Computed values

Calculations on CsBe4As3 [P4/mmm] with DFT (PBEsol) yield a bulk modulus of 49 GPa.

Calculations on orthorhombic Ru$_{3}$Cu$_{3}$NbTa$_{2}$Ti$_{3}$ [Cmm2, orthorhombic] with hybrid DFT (HSE06) yield a bulk modulus of 207 GPa.